DFT results

W3Se5S, sheet by r2SCAN meta-GGA (remark: doubtful: the cell and its end members may not have kept one structure) → E_mix (reference: WS2 and WSe2 sheets of the same type) 0.508 meV/atom